First-principles data

According to rev-vdW-DF2//r2SCAN+rVV10, the etch step CH3Cl(g) → CH3 (on 1 O) + Cl (on 1 Ti), with the surface's Ti-O parted (CH3Cl breaking its C-Cl bond) on anatase TiO₂(001) without adsorbates (surface area of 1.28 nm² per cell) (remark: not checked against measurements; the surface is metastable, as it has a lower form) has an activation barrier (from the adsorbed state) of 0.84 eV, a transition-state energy (relative to the separated reactants) of 0.33 eV and a reverse barrier of 1.60 eV. At the rev-vdW-DF2//r2SCAN+rVV10 level, the etch step (*O)3Si(OH) + HF(g) + H2O(g) → (*O)2SiF(OH) + *OH + H2O(g) (HF breaking the Si-O back bond, with H2O as the proton's relay) on amorphous SiO2 with 4.1 OH per nm² (at a site where one Si atom starts bonded to O at 1.60, O at 1.63, O at 1.64, O at 1.64 Å, 1.45 nm² cell) (remark: r2SCAN+rVV10 missed its lab check on barriers; a higher saddle may lie on the way; one patch of a glass that a learned potential made; one site of one small amorphous model; the surface is metastable, as it has a lower form) shows an activation barrier (from the adsorbed state) of 1.10 eV, a transition-state energy (relative to the separated reactants) of -0.25 eV and a reverse barrier (from the adsorbed products) of 0.32 eV. According to rev-vdW-DF2 on r2SCAN+rVV10 geometries, the reaction As-Se + NH3 → As-NH2 + H-Se of one molecule with one As-Se bond in amorphous As2Se3 (mean over 3 typical bonds) (remark: barely checked against measurements; a learned potential made the glass; probably about 0.2 eV too low, to judge by coupled cluster on molecules; at some sites the attacked bond doesn't fully break; a higher saddle may lie on the way; at some sites a higher saddle may lie on the way; at some sites it includes the molecule's move from another atom, where it may react more easily) has an activation barrier (from the molecule's lowest state beside the bond) of 1.36 eV. At the r2SCAN on r2SCAN+rVV10 geometries level, the reaction Mg-O + NH3 → Mg-NH2 + H-O of one molecule with one Mg-O bond in amorphous MgSiO3 (at one 2.09 Å bond picked as typical, with the attacked Mg bonded to 5 O, and the leaving O to 1 Si and 3 Mg at angles of 91°, 95° and 104° to the bond) (remark: barely checked against measurements; a learned potential made the glass; other bonds change too; probably about 0.2 eV too low, to judge by coupled cluster on molecules; the search is unsure in glasses with a metal; includes the molecule's move from another atom, where it may react more easily; a higher saddle may lie on the way) shows an activation barrier (from the molecule's lowest state beside the bond) of 0.57 eV.